Simulation summary

With r2SCAN+rVV10, we obtain for wurtzite GaN co-doped with Ca (25% of cation sites) and Sn (25% of cation sites) (fully relaxed, single Ga24Ca12Sn12N48 SQS, single domain) (remark: the gap is narrow, which makes responses unsure) a clamped-ion piezoelectric constant e33 of -0.65 C/m², an internal-strain part of the piezoelectric constant e33 of 1.92 C/m² and a clamped-ion elastic constant C33 of 324 GPa.

Calculations on a C atom (bonded to 3 H and C; 3.7 Å above the adsorbate-free surface's top heavy atom) of intact adsorbed iPrOH on clean (110)-oriented NiAl surface (surface coverage 1.08 nm⁻²) with r2SCAN+rVV10 yield a bond length C-H of 1.09 Å and a bond length C-C of 1.51 Å.

With rev-vdW-DF2, we obtain for the reaction acac* → CH3C(O)CHC(CH2)O* + H* on Si-terminated IrSi(011) (axes b < a < c) (acac: acetylacetonate) (remark: this method missed its lab check) an activation barrier from the adsorbed reactant of 0.46 eV.

Calculations on an O atom (bonded to 2 In and 1 Zn; 3.28 Å from the defect) at an O vacancy holding two H (charge +2; as one H on metal and a hydroxyl; the missing O was bonded to 3 In and 1 Zn; nearest metals Zn at 1.9 Å, In at 2.2 Å, In at 2.2 Å, In at 2.7 Å and Zn at 3.3 Å) in a-In-Zn-O (cation ratio In:Zn = 1:1) with DFT (r2SCAN) (remark: not checked against measurements; a learned potential made the glass; the structure isn't a minimum in HSE06; without the cell's charged background, about 0.2 eV higher per unit of positive charge; with the core hole its sign may differ) yield an initial-state O 1s binding-energy shift (relative to its element's mean in the defect-free film) of -0.18 eV and an initial-state O 1s binding-energy shift (relative to the same atom without the defect) of -0.08 eV.